First-principles data

rev-vdW-DF2//r²SCAN+rVV10 predicts that the etch step (*O)3Si(CH3) + HF(g) + H2O(g) → (*O)2SiF(CH3) + *OH + H2O(g) (HF breaking the Si-O back bond, with H2O as the proton's relay) on a-SiO$_2$ with Si-CH$_3$ species at an areal density of 4.1 nm⁻² (at the silicon atom originally bound to oxygen at 1.62, 1.64 and 1.67 Å and to carbon at 1.85 Å, with the 1.62 Å bond being cleaved, 1.45 nm² slab model) (remark: not checked against measurements; one patch of a glass that a learned potential made; one site of one small amorphous model) has a co-adsorption energy of both molecules before reaction (negative if bound) of -1.05 eV and a reaction energy (from the separated reactants to the separated products, at the best site found) of -2.04 eV. r²SCAN+rVV10 gives the etch step (*Si)GeH(OH)2 + HF(g) + H2O(g) → *SiH + GeHF(OH)2(g) + H2O(g) (HF breaking the last Ge-Si back bond, with H2O as the proton's relay) on Si(111), with one H on each top Si atom (1.15 nm² cell) (remark: not checked against measurements) a co-adsorption energy of both molecules before reaction (negative if bound) of -1.21 eV, a reaction energy (from the separated reactants to the separated products) of -0.24 eV, a reaction energy (from the separated reactants to the adsorbed products, before desorption) of -0.96 eV and a desorption energy of both gaseous products of 0.72 eV. RPBE//r²SCAN+rVV10 gives the etch step (*Si)2(*SiH)GeF + HF(g) + H2O(g) → (*Si)(*SiH)GeF2 + *SiH + H2O(g) (HF breaking the Ge-Si back bond, with H2O as the proton's relay) on Si$_{0.5}$Ge$_{0.5}$(100)-(2×1), with one H on each dimer atom (Ge site, starting bonds (Å): F 1.76, Si 2.40, Si 2.41, Si 2.45, cell 1.22 nm²) (remark: not checked against measurements; one random arrangement of the alloy) a co-adsorption energy of both molecules before reaction (negative if bound) of -0.38 eV. rev-vdW-DF2//r²SCAN+rVV10 predicts that the etch step *GeF + *O + HF(g) + H2O(g) → *GeF-F + *O-H + H2O(g) (HF splitting its H-F bond over GeF and O, with H2O as the proton's relay) on fluorinated rutile GeO$_2$(110) surface with 5.6 terminal and 5.6 bridging F atoms per nm² (cell area 1.07 nm²) (remark: not checked against measurements; sensitive to the slab's thickness) has a co-adsorption energy of both molecules before reaction (negative if bound) of -0.79 eV. RPBE//r²SCAN+rVV10 gives the reaction N-MoCl4* + NH3 + NH3 → N-MoCl3(NH2)* + NH3·HCl (co-reactant's ligand exchange; following N-H* + MoCl5 → N-MoCl4* + HCl; the grafted Mo is bonded to one N of the surface; one surface proton has also moved) on NH$_2$/NH-terminated β-Si$_3$N$_4$(0001) (6.0 NH$_2$ nm⁻², 6.0 NH nm⁻²) (surface supercell of 1.50 nm²) (remark: not checked against measurements) a co-adsorption energy of both molecules before reaction (negative if bound) of -0.46 eV and a reaction energy (from the separated reactants to the adsorbed products, before desorption) of 0.01 eV. HSE06-D3(BJ)//r²SCAN+rVV10 gives the etch step (*Ge)GeF3 + HF(g) + HF(g) → *GeH + GeF4(g) + HF(g) (HF breaking the last Ge-Ge back bond, with a second HF as the proton's relay; once the site has reacted with 2 HF) on Ge(100)-(2×1), with one H on each dimer atom (1.28 nm² cell) (remark: not checked against measurements) a co-adsorption energy of both molecules before reaction (negative if bound) of -0.66 eV and a reaction energy (from the separated reactants to the separated products, at the best site found) of 0.53 eV. rev-vdW-DF2//r²SCAN+rVV10 predicts that the etch step *In + *PH + HCl(g) + H2O(g) → *In-Cl + *PH-H + H2O(g) (HCl splitting its H-Cl bond over In and PH, with H2O as the proton's relay) on InP(100)-(2×2), ending in P dimers with one H each (cell area 1.39 nm²) (remark: not checked against measurements) has a co-adsorption energy of both molecules before reaction (negative if bound) of -0.82 eV, a reaction energy (from the separated reactants to the separated products) of -0.99 eV, a reaction energy (from the separated reactants to the adsorbed products, before desorption) of -1.14 eV and a desorption energy of the gaseous product of 0.16 eV.